Simulation summary

[PET-OMat-S+D3(BJ) (machine-learned potential)] brookite TiO2(010) slab in Pbca, 9.3 Å film: surface energy γ = 1.23 J/m^2 [experimental value: TiO2 (brookite, Pbca): mean surface energy = 1 J/m² (calorimetry)]
[MACE-MPA-0 (machine-learned potential)] TaNbP2(010) slab in Pmm2, 8.3 Å film: surface energy γ = 2.37 J/m^2
[r²SCAN+D4] BaMg2N2 in P2/m, (110) surface, 8.0 Å film (remark: doubtful: it includes the strain energy of another functional's geometry): surface energy γ = 0.27 J/m^2
[DFT (PBE)] ScTaMnCo(110) slab in P4mm, 6.5 Å film (remark: doubtful: it includes the strain energy of another functional's geometry): surface energy γ = 2.22 J/m^2
[MACE-MPA-0 (machine-learned potential)] orthorhombic TiNiSi(100) slab in Pnma, 9.2 Å film: surface energy γ = 2.64 J/m^2
[MACE-MPA-0 (machine-learned potential)] PdTe2(001) slab in Pa-3, 10.2 Å film: surface energy γ = 0.19 J/m^2
[MACE-MPA-0+D3(BJ) (machine-learned potential)] GaAl4PSb4(11-20) slab in R3m, 8.5 Å film: surface energy γ = 0.67 J/m^2
[PW91] bcc Nb(110) slab, 4.7 Å film (remark: doubtful: it includes the strain energy of another functional's geometry): surface energy γ = 2.07 J/m^2 [experimental value: Nb (Im-3m): mean surface energy = 2.21 J/m² (at melting point, in vacuum, zero creep)]